{"formula": "CH₂CN* dissociation to CHCN* + H* at the (110) surface of tungsten", "xc": "rev-vdW-DF2", "remark": "this method missed its lab check", "activation energy from the adsorbed reactant [eV]": 0.78}
{"formula": "FeB-type HfSi", "sg": "Pnma", "xc": "PBEsol + Boltzmann transport", "remark": "the same calculation in r2SCAN missed its lab check", "a-axis electron mean free path at 295 K, ρλ/ρph [nm]": 17.5, "EMFP at 295 K, ∥ b (ρλ product / phonon-limited resistivity) [nm]": 16.8, "phonon-limited electron mean free path at 295 K along the c axis, calculated as ρλ divided by the phonon-limited resistivity [nm]": 18.4, "λe along a (current-weighted, T = 295 K) [nm]": 18.5, "electron mean free path along [010], weighted by contribution to the current, at 295 K [nm]": 18.1, "current-weighted electron MFP along c at 295 K [nm]": 19.5}
{"formula": "overlayer of N(CH₃)₂ on Al-terminated Al₃Ti(110)", "case": "simulation cell of 1.4 nm² in the surface plane", "xc": "rev-vdW-DF2", "work function for an areal density of 0.7 adsorbates per nm² [eV]": 3.94, "mean Bader charge per adsorbate at 0.7 per nm² [e]": -0.94, "work function for an areal density of 1.4 adsorbates per nm² [eV]": 3.64, "mean Bader charge per adsorbate at 1.4 per nm² [e]": -0.94, "work function for an areal density of 2.1 adsorbates per nm² [eV]": 3.39, "mean Bader charge per adsorbate at 2.1 per nm² [e]": -0.95}
{"formula": "an isolated pair of neutral C and As atoms", "case": "lowest electronic state found, relative to the separate atoms", "xc": "scalar-relativistic PBE0", "remark": "not checked against measurements", "E_int at R = 1.5 Å [eV]": -3.602}
{"formula": "fluorinated monoclinic ZrO2(-111), with 18.0 F per nm²", "case": "reaction Zr* + F* + CH3OH(g) → Zr(OCH3)* + HF(g) at a top Zr atom (originally bonded to already come out onto the surface, 6.4 Å from its site, and has 6 F), in a rebuilt form of the surface, 1.33 nm² cell", "xc": "r²SCAN+rVV10", "remark": "not checked against measurements; includes a rearrangement of the surface; the surface has many rebuilt forms, and lower ones may exist; the surface is metastable, as it has a lower form", "reaction energy of ligand uptake [eV]": 0.01}
{"formula": "electron-attachment-induced cleavage of vapor-phase WO₂(NH₂)₂ into neutral WO(NH₂)₂ and the atomic oxygen anion", "xc": "CCSD(T)//ωB97X-D3(BJ)", "remark": "not checked against measurements", "thermodynamic energy threshold E_thr at 0 K [eV]": 5.76}
{"formula": "molecular N₂ at an interstitial site in a-Ga₂O₃", "case": "next to a void, where at charge 0 it settles as molecular N₂, both N atoms lacking metal bonds, Fermi level at the bottom of the conduction band, N₂ gas as the reference state", "xc": "r2SCAN meta-GGA", "remark": "a learned potential made the glass; not checked against measurements; without dispersion; one site in one model", "E_form, charge state 0 [eV]": 0.48}
{"formula": "layered hexagonal (held flat) Al0.67Sc0.33N with Ti on 18.8% of the cation sites and compensating vacancies on 6.25% of the cation sites", "case": "stress-free, one quasi-random Al20Sc16Ti9N48 cell", "xc": "r²SCAN+rVV10", "effective coordination number of N": 4.2, "average length of bonds to N [Å]": 2.016}
{"formula": "hydroxylated α-Al2O3(0001), with 15.3 bridging OH per nm²", "case": "surface O atom (bonded to 2 Al, and to Al of the adsorbate; accepting an H bond from O; level with the adsorbate-free surface's top heavy atom; one of 2 alike) beside the adsorbed product of the step O-H* + O-AlMe2* → (O)2AlMe* + CH4 (earlier: AlMe3 monomer binds at O-H and loses Me as CH4), coverage 0.73 per nm²", "xc": "r²SCAN on r²SCAN+rVV10 geometries", "remark": "the product may have lower forms", "Bader charge on O in the ground state [e]": -1.65, "net Bader charge of the core-ionized oxygen atom, core-hole charge included [e]": -0.93, "spread of initial-state O 1s binding-energy shifts over like sites (maximum minus minimum) [eV]": 0.07}
{"formula": "bixbyite In2O3", "sg": "Ia-3", "case": "Al on In's site, S6-symmetric In site, charge +2, no free-carrier scattering, 1e20 defects/cm³", "xc": "r²SCAN + T-matrix and Boltzmann transport", "remark": "this method missed its lab check on dopants that give free carriers", "mean phonon-defect scattering rate at 0.5 THz (mass perturbation only) [ns⁻¹]": 0.0089, "mean phonon-defect scattering rate at 1 THz (mass perturbation only) [ns⁻¹]": 0.13, "mean phonon-defect scattering rate at 1.5 THz (mass perturbation only) [ns⁻¹]": 0.64, "mean phonon-defect scattering rate at 2 THz (mass perturbation only) [ns⁻¹]": 2.0, "mean phonon-defect scattering rate at 3 THz (mass perturbation only) [ns⁻¹]": 16, "mean phonon-defect scattering rate at 4 THz (mass perturbation only) [ns⁻¹]": 28}
{"formula": "Si", "case": "Te–O defect pair (Te_Si–Oᵢ), charge +1, Cs symmetry, local vibrational mode: the highest of 2, an asymmetric Si-O-Si stretch", "xc": "r2SCAN meta-GGA", "Δω_harm (¹⁶O → ¹⁸O at the defect O) [cm⁻¹]": -51.5}
{"formula": "silicon nitride wet-etch step in which H2O cleaves the Si-N bond of the model cluster Si(NHSiH₃)₂(OH)-NHSiH₃ in aqueous solution", "case": "model with 3 extra explicit waters, reacting directly in pure water without forming an adduct", "xc": "ωB97M-V/C-PCM//B3LYP-D4", "remark": "this method missed its lab check; the change with temperature is unreliable; ωB97M-V's Si-N barriers are far below those from measured etch rates", "log10 of the Eyring rate constant per bond (s⁻¹) in pure water at 80 °C": -4.3, "log10 of the Eyring rate constant per bond (s⁻¹) in pure water at 160 °C": -2.7}
{"formula": "Ti₂N", "sg": "P4₂/mnm", "case": "Ni diffusing by the vacancy mechanism, Ti-site substitutional–vacancy pair, vacancy also on the Ti site", "xc": "HSE06 on r²SCAN geometries", "remark": "not checked against measurements; a hybrid on so coarse a k-mesh is unreliable in a metal; activation energies built on it missed their lab check", "migration barrier in all three dimensions [eV]": 2.44}
{"formula": "acetone adsorbed on bare Rh(111)", "case": "coverage 1.01 per nm², intact", "xc": "r²SCAN+rVV10", "energy cost of deforming the surface to its adsorbed geometry [eV]": 0.12, "ΔE_def of the adsorbate [eV]": 1.88, "interaction energy between the distorted adsorbate and distorted surface [eV]": -3.19, "ΔEc,nl on adsorption (nonlocal dispersion term) [eV]": -0.48}
{"formula": "zero-bias MIM junction of FE Hf₀.₅Zr₀.₅O₂(111) (Pca2_1) with Ru(0001) on both sides", "case": "thickness: 10 cation planes, alloy: ordered, electrodes: hcp Ru strained to the film, model: abrupt single-domain, P reference: cubic fluorite", "xc": "PBEsol with a finer k-mesh on r²SCAN+rVV10 geometries", "remark": "the same calculation in r2SCAN+rVV10 missed its lab check; includes any change in the interface's bonding", "electron barrier change ΔΦn upon polarization switching (away from the electrode minus toward it) [eV]": -0.20}
{"formula": "monoclinic HfO2", "sg": "P21/c", "case": "C on O's site next to N on O's site, in its lowest form at each charge", "xc": "r2SCAN meta-GGA", "remark": "the supercell may bias an open shell's anisotropy; not checked against measurements", "slope of defect formation energy vs. (001) biaxial tensile strain, charge state +2, Fermi level at VBM [meV/%]": -45, "linear coefficient of E_f(ε) for uniaxial stress in the [100] direction, ε > 0 in tension, charge state +2, εF at the VBM [meV/%]": -1}
{"formula": "gas-phase dissociative ionization e⁻ + InF3(OMe2) → InF3⁺ + Me2O + 2 e⁻", "xc": "r²SCAN-D4//ωB97X-D3(BJ)", "remark": "not checked against measurements", "thermodynamic energy threshold E_thr at 0 K [eV]": 13.76}
{"formula": "Zr₂Al₄C₅", "sg": "R3̄m", "case": "r²SCAN geometry", "xc": "PBEsol + Boltzmann transport with a constant relaxation time", "remark": "the same calculation in r2SCAN missed its lab check on Hall coefficients for a constant mean free path; so anisotropic that a polycrystal's value can lie far from the mean", "ordinary Hall coefficient R0 at 295 K in a weak field parallel to a (negative for electron-like carriers) [×10⁻¹⁰ m³/C]": 7.34, "ordinary Hall resistivity per unit field ρH/B at 295 K for weak B along c (negative for electron-like conduction) [×10⁻¹⁰ m³/C]": -5.35, "ordinary Hall effect (OHE) coefficient averaged over orientations at 295 K (weak field, negative for electrons) [×10⁻¹⁰ m³/C]": 3.11}
{"formula": "O–Si bond scission of SiO* to O* + Si* over Ru(101̄1)", "xc": "rev-vdW-DF2", "remark": "not checked against measurements", "ΔE_rxn (species adsorbed separately) [eV]": -0.62}
{"formula": "unsaturated bond on a Ge atom bonded to three O atoms, close to the interface of GeO₂ on Ge(001)", "case": "3.7 Å into the amorphous GeO2 from interface 2, total charge 0, reaction: Ge• + HCl → Ge-Cl + H", "xc": "r2SCAN meta-GGA", "remark": "one path at one site in one model; the released atom ends up bonded, not free; an end point may not be fully relaxed; more than one step, with one saddle converged; the path dips below its start; only H's modes are counted; not checked against measurements", "ZPE correction to the forward barrier (H) [eV]": -0.127, "ZPE correction to the forward barrier (D) [eV]": -0.090, "zero-point shift of the backward barrier, protium [eV]": -0.096, "ZPE correction to the reverse activation energy (D) [eV]": -0.068, "change in reaction energy due to zero-point energy, for hydrogen [eV]": -0.032, "reaction ZPE change, products minus reactants, with D [eV]": -0.022}
{"formula": "gas-phase dissociative electron attachment e⁻ + Sn(hmds) → Sn⁻ + hmds", "case": "hmds: bis(trimethylsilyl)amido", "xc": "PBE0-D3(BJ)//ωB97X-D3(BJ)", "remark": "not checked against measurements", "thermodynamic energy threshold E_thr at 0 K [eV]": 1.93}
{"formula": "electron-impact fragmentation of MoCl₃I gas into the cation MoCl₂I⁺ and the atomic anion Cl⁻", "xc": "B2GP-PLYP-D3(BJ)//ωB97X-D3(BJ)", "remark": "not checked against measurements", "thermodynamic energy threshold E_thr at 0 K [eV]": 8.56}
{"formula": "HfRhGe", "sg": "Pnma", "case": "r²SCAN geometry, b < a < c setting", "xc": "HSE06 + Boltzmann transport with a constant mean free path", "remark": "not checked against measurements", "transverse ordinary magnetoresistance Δρ/ρ0 (three-axis mean, B × mean free path = 100 T·nm) [%]": 1.1, "transverse ordinary magnetoresistance Δρ/ρ0 (three-axis mean, B × mean free path = 1000 T·nm) [%]": 29, "three-axis-averaged longitudinal orbital magnetoresistance at Bλ = 100 T·nm [%]": 0.40, "three-axis-averaged longitudinal orbital magnetoresistance at Bλ = 1000 T·nm [%]": 13}
{"formula": "decomposition of chemisorbed or physisorbed CH₃CHCH to surface-bound CH₃CCH and H on Al/Ni-terminated NiAl(110)", "xc": "optB88-vdW//rev-vdW-DF2", "remark": "the same calculation in rev-vdW-DF2 missed its lab check", "activation energy from the adsorbed reactant [eV]": 0.73}